DFT results

| compound | symmetry | theory | formation energy [eV per atom] |
|---|---|---|---|
| CsKSe$_{3}$ | Cm, #8 | PET-OMat-S+D3(BJ) (machine-learned potential) | -0.82 |